When C₁₈H₁₀F₁₂I₂N₂ (P1̄, triclinic) is calculated with r²SCAN+rVV10, the enthalpy of formation is -0.58 eV per atom.

We ran r²SCAN+U on chiolite-type Na₅Fe₃F₁₄ (P4/mnc, tetragonal) and found that its enthalpy of formation is -2.83 eV per atom.

We ran DFT (r2SCAN) on NaNpO₂(OH)₂ (P2₁2₁2₁, orthorhombic) and found that its enthalpy of formation is -2.26 eV per atom.

When CsNaMoBr6 (P312) is calculated with r²SCAN+U+rVV10, the enthalpy of formation is -1.19 eV per atom.

We ran DFT (r2SCAN) on Li₂Cd₂O₃ (C2/m, monoclinic) and found that its enthalpy of formation is -1.51 eV per atom.

When Tl₂AgSbCl₆ (P2₁/c, monoclinic) is calculated with r²SCAN+rVV10, the enthalpy of formation is -1.07 eV per atom.

When Au2In2SeS3 (C2) is calculated with r²SCAN+rVV10, the enthalpy of formation is -0.38 eV per atom.

We ran r²SCAN+rVV10 on KAg₂Sb₂ (C2/m, monoclinic) and found that its enthalpy of formation is -0.24 eV per atom.